Task: estimate the r²SCAN result for a Te-for-Sb substitution (next to 4 Ga) in gallium aluminum antimonide (Ga2AlSb3) [#157] (1 in 18).
Answer: computed largest energy gap near the Fermi level 0.356 eV and computed energy of the lowest unoccupied state relative to the highest occupied state 0.000 eV

Task: estimate the HSE result for a Zn-for-Au substitution in barium scandium gold sulfide (BaScAuS3) [#63] (1 in 6).
Answer: computed largest energy gap near the Fermi level 2.097 eV and computed energy of the lowest unoccupied state relative to the highest occupied state 0.000 eV

Q: What does HSE give for a neutral In-site vacancy in indium gallium aluminum phosphide (InGaAl2P4) [#115] (32-atom cell) (remark: doubtful)?
A: The computed largest energy gap near the Fermi level is 1.107 eV, the total spin magnetic moment of the cell is 1 Bohr magnetons and the max. atomic spin moment ms is 0.134 Bohr magnetons.

Q: What does HSE give for Cd substituting for Na in NaNbO3 [R3c] (1 in 8)?
A: The computed largest energy gap near the Fermi level is 3.329 eV, the computed energy of the lowest unoccupied state relative to the highest occupied state is 0.000 eV, the total spin magnetic moment of the cell is 1 Bohr magnetons and the max. atomic spin moment ms is 0.108 Bohr magnetons.
Experiment gives undoped NaNbO3 (orthorhombic perovskite, Pbcm) a band gap of 3.45 eV.